Crystal & Theory & Remark & Result \\
\hline
I41/a SrWO4(101) on P63/mmc LiO(0001) & r2SCAN+rVV10 & - & work of separation 1.16 J/m²; shortest distance across 1.81 Å; interface dipole 0.701 eV \\
Im-3m Ta(100) on P42/mnm ZnSb2O6(100) & r2SCAN+rVV10 & this method failed a lab check: work of separation & work of separation 4.42 J/m² \\
film of hexagonal BeO(0001)B on hexagonal MoS$_2$(0001), lattice match 2 & r2SCAN+rVV10 & - & work of separation 0.585 J/m²; shortest distance across 2.25 Å; interface dipole 0.407 eV \\
film of monoclinic NbSb$_2$(20-1) on triclinic HfZrO$_4$(001) [baddeleyite (001)] & r2SCAN+rVV10 & this method failed a lab check: work of separation & work of separation 0.966 J/m² \\
film of orthorhombic RuB$_2$(110) on tetragonal Ba$_2$ZrO$_4$(001) & r2SCAN+rVV10 & this method failed a lab check: work of separation & work of separation 1.15 J/m² \\
film of tetragonal MnGa(110) on cubic AlP(110), lattice match 2 & r2SCAN+rVV10 & this method failed a lab check: work of separation & work of separation 1.51 J/m² \\
film of rhombohedral KDyS$_2$(10-14) on tetragonal BaTiO$_3$(210), lattice match 4 & r2SCAN+rVV10 & - & work of separation 0.904 J/m²; shortest distance across 2.26 Å; interface dipole 0.582 eV \\
film of cubic YIr$_2$(110) on TiSi$_2$(021) [Cmcm] & r2SCAN+rVV10 & - & work of separation 4.43 J/m²; shortest distance across 2.29 Å; contact potential -0.312 eV \\
P6_3/m Si3N4 (0001)/R-3m RbLaS2 (0001) interface, lattice match 2 & r2SCAN+rVV10 & - & work of separation 0.199 J/m²; shortest distance across 2.90 Å; interface dipole 1.86 eV \\
P-6m2 MoP(10-10) on P42/mmc PtS(101) & r2SCAN+rVV10 & this method failed a lab check: work of separation & work of separation 1.41 J/m² \\
film of zircon-type TbAsO$_4$(110) on rhombohedral double perovskite Ba$_2$BiSbO$_6$(10-11) & r2SCAN+rVV10 & - & work of separation 0.817 J/m²; shortest distance across 2.16 Å; interface dipole 2.70 eV \\
film of cubic ZnS(110) on orthorhombic LaGaO$_3$(100), lattice match 2 & r2SCAN+rVV10 & - & work of separation 1.30 J/m²; shortest distance across 2.00 Å; interface dipole 1.24 eV \\